Simulation summary

1. the 180° domain wall on (10-10) in R3c LiNbO3, the X wall, at +2% biaxial strain across the polar axis: r²SCAN δDW (2ξ of tanh profile) 2.2 Å
2. the gas-phase reaction Fe(triaz)3 → Fe(triaz)2 + triaz, triaz: 1,3-diisopropyltriazenido: a collision-limit estimate on ωB97M(2)//PBE0-D3(BJ) (remark: not checked against measurements; the functionals disagree widely; far from the other functionals; a ground state's spin is unsure) common logarithm of an upper bound on the high-pressure-limit rate constant in s⁻¹ at 200 °C -4.3, common logarithm of an upper bound on the high-pressure-limit rate constant in s⁻¹ at 300 °C 0.8, common logarithm of an upper bound on the high-pressure-limit rate constant in s⁻¹ at 400 °C 4.4
3. InGaZnO4 in a low-density amorphous state at 5.24 g/cm³, O atom (bonded to 2 In and 1 Ga; 3.74 Å from the defect) at an O vacancy (charge +2; the missing O was bonded to 2 Ga and 1 Zn; nearest metals Zn at 1.7 Å, Ga at 2.6 Å, Ga at 2.8 Å, Ga at 3.6 Å and Ga at 3.7 Å): r²SCAN (remark: such values missed their lab check; a learned potential made the glass; includes a lasting rearrangement of the glass) C_Q (e²qQ/h) of ¹⁷O 5.19 MHz, EFG asymmetry parameter η 0.15
4. decomposition of adsorbed CoH(PF3) to adsorbed CoH and adsorbed PF3 on the Co(0001) surface: harmonic transition-state theory on RPBE//rev-vdW-DF2 log10 of the reverse rate coefficient in s⁻¹ per surface site at 300 °C, for unit coverages of the reacting species 8.1
5. reaction MoO(acac)2(OH)* → MoO2(acac)2* + H* on Mo(321), acac: acetylacetonate: harmonic transition-state theory on r2SCAN+rVV10//rev-vdW-DF2 (remark: the same calculation in rev-vdW-DF2 missed its lab check on barriers; a lower minimum than the products' lies just after the saddle) log10 of the reverse rate coefficient in s⁻¹ per surface site at 300 °C, for unit coverages of the reacting species 5.8
6. sinoite (Si2N2O), B_Si center, charge 0, spin 1/2, about C1 symmetry, nucleus: N with 3 Si at 1.71 to 1.75 Å, 2.83 Å from the atom with the most spin: HSE atomic p spin population ρp (PAW sphere) 0.023 electrons
7. bare Rh(111), N atom (bonded to 3 H, and to Rh of the surface) of intact adsorbed NH3, coverage 1.01 per nm²: r2SCAN ΔSCF on r2SCAN+rVV10 geometries binding energy Eb of the nitrogen 1s level with respect to the Fermi energy after calibration to one experimental line 400.04 eV
8. amorphous mixed oxide of indium, gallium and zinc in the atomic proportions 1:3:2, In atom (neighbours O at 2.10, 2.12, 2.14, 2.16, 2.20 and 2.48 Å; nearest metal Ga at 2.93 Å; 4.51 Å from the defect) at an O vacancy (charge +1; the missing O was bonded to 1 Ga and 3 Zn; nearest metals Zn at 1.4 Å, Ga at 1.6 Å, Ga at 3.2 Å, Zn at 3.2 Å and Ga at 3.6 Å): LAK on r2SCAN geometries (remark: a learned potential made the glass; this form is never the stable one in HSE06) local s spin magnetization inside the PAW sphere 0.001 electrons, p-electron spin moment of the atom within its PAW sphere 0.000 electrons, atomic d spin population ρd within the PAW radius 0.000 electrons
9. hydrogenated amorphous silicon carbide (SiC:H) with 42% H (modelled as Si40C44H60), one HF molecule: r2SCAN on r2SCAN+rVV10 geometries (remark: not checked against measurements; the glass is a bond-switching model) solution energy at the most stable site (relative to the free gas, negative if bound, median of 5 cells) -0.31 eV
10. Nb at the (10-11)[1-210] symmetric tilt grain boundary in hcp Ru, one solute atom per 0.66 nm²: r²SCAN (remark: only its sign was checked against measurements) Rice-Wang ΔW_sep per solute, most favorable free-surface site on either side of the fracture (< 0 embrittling) -0.05 eV, segregation-induced change in ideal work of fracture per unit area, solute at its most stable site on either fracture surface -0.01 J/m2
11. dissociation of adsorbed Ti(NH3)Br3 into adsorbed Ti(NH3)Br2 and Br on the N/Ti-terminated TiN(100) surface: harmonic transition-state theory on optB88-vdW//rev-vdW-DF2 (remark: the same calculation in rev-vdW-DF2 missed its lab check on barriers) log10 of the forward rate constant in s⁻¹ at 200 °C 5.1, log10 of the forward rate constant in s⁻¹ at 300 °C 6.6, log10 of the forward rate constant in s⁻¹ at 400 °C 7.6, log10 of the reverse rate coefficient in s⁻¹ per surface site at 300 °C, for unit coverages of the reacting species 11.3
12. Mo2N(001) slab (β phase, Mo/N termination) with Mo(C6H6)2 adsorbed: r2SCAN+rVV10//rev-vdW-DF2 (remark: the same calculation in rev-vdW-DF2 missed its lab check) chemisorption or physisorption energy (negative if bound) -1.92 eV, formation energy referenced to solid Mo and gas-phase CH4 and H2 14.10 eV
13. sapphire (Al2O3), Pd_Al center, μ_tot(q = -1) = 2 μB, μ_tot(q = -2) = 1 μB: HSE (remark: from an extrapolated curve; such barriers missed their lab check, and real ones can be far lower) classical e⁻ capture barrier (CCD curve crossing, q_initial = -1) 0.14 eV
14. gaseous GaC9F6H16NO2, the monomer of Ga2(C7H10F6NO2)2(Me)4 (C7H10F6NO2 has SMILES COCCNCC([O-])(C(F)(F)F)C(F)(F)F), from the crystal with space group P21/c, 2 formula units per primitive cell, hypothetical packing copied from the In analogue: rev-vdW-DF2 (remark: the molecule's bonds changed as the crystal relaxed, so its structure may be wrong) dipole moment 7.27 D
15. Zr-doped wurtzite AlN with Zr on 12.5% of cation sites and charge-compensating vacancies on 4.17% of cation sites, zero external stress, single Al40Zr6N48 SQS cell, concerted ferroelectric switching via layered hexagonal geometry: r2SCAN+rVV10 mean anion shift relative to the cation sublattice 1.078 Å, effective charge of an anion over its travel -2.96 e
16. InAs (F-43m) with Se on 1.56% of the As sites (2.8×10²⁰ cm⁻³), periodic array of neutral dopants, at the undoped r2SCAN+rVV10 lattice, no spin-orbit coupling: r²SCAN (remark: the same calculation in HSE06 missed its lab check) theoretical energy gap change due to doping, between the band edges of host character -0.011 eV
17. fcc Ag, orientation-averaged, single crystal, diffuse surface scattering (p = 0): PBEsol + a Boltzmann size-effect model resistivity at 295 K for a film thickness of 5 nm 8.22 micro-ohm cm, resistivity at 295 K for a film thickness of 10 nm 5.23 micro-ohm cm, resistivity at 295 K for a film thickness of 20 nm 3.54 micro-ohm cm, resistivity at 295 K for a film thickness of 50 nm 2.39 micro-ohm cm
18. rearranged form of bare β-Ga2O3(010), after adsorbing 2.9 HF per nm², removal of one surface atom as H2O(g), 1.37 nm² cell: r2SCAN+rVV10 (remark: not checked against measurements; a rebuilt layer, which a real surface needn't reach; an upper bound) ΔE_removal at the most favorable site found, with any ligands drawn from the surface 2.47 eV
19. the gas-phase dissociative ionization e⁻ + In(tBu)2 → In(tBu)⁺ + tBu + 2 e⁻: r2SCAN-D4//ωB97X-D3(BJ) (remark: not checked against measurements) 0 K thermochemical threshold energy 6.88 eV
20. the gas-phase reaction BiCl2(NEt2) → BiCl2 + NEt2: ωB97M(2)//PBE0-D3(BJ) (remark: not checked against measurements) BDE at 298 K 196.1 kJ/mol
21. extra Mo atom in porous organosilicate dielectric (SiCOH) with 2 CH3 : 3 Si, charge state +1, averaged over cells: DD-PBE0 on r2SCAN geometries (remark: not checked against measurements; the glass is a bond-switching model; an electronic state is unsure; a saddle is unconfirmed; a lower path may be missing) effective migration barrier over 10 Å, measured from the lowest site 2.21 eV
22. α-quartz SiO2, (Sn_Si–Mg_Si) defect complex, μ_tot(q = 0) = 0 μB, μ_tot(q = -1) = 1 μB: r²SCAN (remark: it has rearranged away from the named sites; a lower electronic state was found; such energies were too low in their lab check) Eem for electron capture at q = 0 (vertical, if radiative) 0.76 eV, vertical photoionization energy for hole emission from charge state 0 5.85 eV
23. B4 ZnO, (Va_Zn–Mg_Zn) defect complex, charge 0, spin 1, about C1 symmetry, nucleus: Zn with 4 O at 1.94 to 2.00 Å, 3.97 Å from the atom with the most spin: r2SCAN on HSE06 geometries (remark: the isotropic part lacks core polarization) isotropic part of the zinc-67 hyperfine coupling -10.3 MHz, axial hyperfine parameter b(⁶⁷Zn) (where A∥ = a + 2b) -1.17 MHz
24. gas-phase dissociation HfCp2 → HfCp + Cp: PBE0-D3(BJ)//ωB97X-D3(BJ) (remark: not checked against measurements; a ground state's spin is unsure) bond dissociation energy D_0 4.64 eV